Computed values

TiSn9O20 (space group C2/m), (10-1)-oriented surface, outermost layer 5 O, subsurface TiSn9O10, from the bulk band edges by HSE06 => E_vac − E_VBM 8.87 eV
MgCd2S3 (space group Imm2), Al_Mg center, in the growth that favours it most by r²SCAN with HSE06 band edges => E_form at the VBM (q = +1) -2.10 eV, E_form at the VBM (q = 0) 0.63 eV
CaZn7O8 (space group P3m1), (11-20)-oriented surface, outermost layer O, subsurface Zn4O2, from the bulk band edges by r2SCAN => electron affinity 4.85 eV
Cs5U2S4ICl8 (space group Immm), neutral Va_I center, I-rich by r²SCAN+rVV10 => formation energy without structural relaxation 2.45 eV
SrPdSn3 (space group I4mm), dilute Te solute by r2SCAN (remark: it replaces Sn) => solution enthalpy at the solid solubility limit 1.85 eV, volume change ΔV 7.3 Å³ per solute atom
ordered W0.25Mo0.75S2 (space group P-6m2), Va_Mo center, site 2h at 1/3 2/3 0.25 by r²SCAN+rVV10 with HSE06 band edges => acceptor ionization energy (0/-1) 0.45 eV, (0/-1) level's depth below the conduction band minimum 0.95 eV, (-1/-2) level relative to the valence band maximum 0.55 eV, (-1/-2) level's depth below the conduction band minimum 0.86 eV
AgScSe2 (space group P-3m1), Va_Sc center, in the growth that favours it most by r²SCAN with HSE06 band edges (remark: further charges may be stable) => defect formation energy E^f for a mid-gap Fermi level 0.16 eV
celestite (strontium sulfate), (001)-oriented surface, outermost layer O, subsurface O and Sr by r2SCAN => offset of occupied surface levels above the VB edge 0.33 eV, energy separation of unfilled surface states below the conduction-band bottom 0.26 eV, mean in-plane tensile surface stress 1.2 N/m
Hf0.5Ti0.5S3 (space group P21/m), random alloy by r²SCAN+rVV10 => mean atomic volume 19.6 Å^3/atom
PdAsSe (space group P213), (210)-oriented surface, outermost layer As, subsurface a half-occupied layer of Pd, Se, Se and Se by r2SCAN => WF 5.09 eV
CeRu2Si2 (space group I4/mmm), (001) surface, ending in half a plane of Ce over Si by r2SCAN => surface energy σ 1.50 J m⁻²
MgCoGe (space group P4/nmm), (100)-oriented surface, outermost layer MgCoGe, subsurface MgCoGe by r2SCAN => WF 4.32 eV